We ran RPBE on the Si adatom on Si-terminated B20 RhSi(111) (ideal cut, lowest-energy termination) (remark: the same calculation in r2SCAN missed its lab check on pure metals' adatoms; this ideal face wouldn't be stable in equilibrium) and found that its migration barrier is 0.76 eV and its activation energy of diffusion, formation plus migration (stoichiometric crystal at 300 °C) is 1.57 eV. We ran r²SCAN on the Y vacancy on Al/Y-terminated D019 Al3Y(10-10) (ideal cut, lowest-energy termination) (remark: this method missed its lab check on pure metals' adatoms; a lower path may exist) and found that its migration barrier (along [001]) is 2.46 eV and its activation energy of diffusion, formation plus migration (along [001], stoichiometric crystal at 300 °C) is 3.17 eV. When interstitial Ta diffusion in zinc-blende Si$_{0.5}$Ge$_{0.5}$ (an ordered alloy, path: the lowest for long-range travel, charge 0) is calculated with r²SCAN (remark: a change of spin could lower the barrier; not checked against measurements), the migration barrier is 2.16 eV, the migration volume (positive if pressure raises the barrier) is 15.3 Å³, the slope of the migration barrier with tensile biaxial strain in the (001) plane is -105 meV/%, the slope of the migration barrier with tensile strain under uniaxial stress along [110] (minimum over orientations) is -56 meV/% and the slope of the migration barrier with tensile strain under uniaxial stress along [110] (maximum over orientations) is -45 meV/%. We ran PBEsol on r2SCAN geometries on interstitial Ni diffusion in titanium aluminum nitride (TiAlN$_2$) (I4$_1$/amd, no. 141) (alloy with ordered site occupancies) (remark: not checked against measurements) and found that its migration barrier (along [100]) is 1.25 eV, its migration barrier (in all three dimensions) is 1.26 eV and its solution energy at the highest saddle (against bulk Ni) is 7.24 eV. We ran HSE06 on r2SCAN geometries on interstitial Si diffusion in tungsten mononitride (Pm$\bar{3}$m, no. 221) (remark: not checked against measurements; a structure wasn't relaxed in its final electronic state; a hybrid on so coarse a k-mesh is unreliable in a metal) and found that its migration barrier (in all three dimensions) is 7.77 eV. When interstitial Zn diffusion in low quartz (silicon dioxide) (path: the lowest for long-range travel along one line, charge 0) is calculated with GGA-PBEsol (remark: not checked against measurements), the migration barrier is 0.07 eV. We ran GGA-PBEsol on an isolated Al adatom on C15-structured Al$_2$Ca(111) with Ca termination (surface reconstructed within the as-cleaved cell, lowest-energy structure found) (remark: the same calculation in r2SCAN missed its lab check on pure metals' adatoms; this form of the face wouldn't be stable in equilibrium) and found that its migration barrier is 0.58 eV and its activation energy of diffusion, formation plus migration (stoichiometric crystal at 300 °C) is 1.70 eV. When diffusion of the Si self-interstitial along the Σ9 (221)[1-10] symmetric tilt grain boundary in fluorite CoSi2 is calculated with r²SCAN (remark: not checked against measurements), the migration barrier (along [1-10]) is 0.73 eV. We ran GGA-PBEsol on interstitial H diffusion in α-titanium (P6$_3$/mmc, no. 194) (path: the lowest for long-range travel) and found that its migration barrier is 0.53 eV. We ran GGA-PBEsol on a surface Si vacancy on C49-HfSi$_2$(001) with Hf/Si termination (ideal bulk termination) (remark: the same calculation in r2SCAN missed its lab check on pure metals' adatoms; this ideal face wouldn't be stable in equilibrium) and found that its migration barrier (along [100]) is 1.01 eV, its activation energy of diffusion, formation plus migration (along [100], stoichiometric crystal at 300 °C) is 2.06 eV, its migration barrier counted from the lowest metastable state on its path (along [100]) is 0.65 eV, its migration barrier (across [100]) is 2.39 eV and its activation energy of diffusion, formation plus migration (across [100], stoichiometric crystal at 300 °C) is 3.44 eV. We ran r²SCAN on diffusion of the Al self-interstitial in bulk CsCl-type NiAl (remark: not checked against measurements; the defect's lowest form includes an antisite, and might come apart) and found that its migration barrier is 0.37 eV. We ran r²SCAN on interstitial C diffusion in niobium metal (Im$\bar{3}$m, no. 229) (path: the lowest for long-range travel) (remark: an unconfirmed saddle) and found that its migration barrier is 1.39 eV.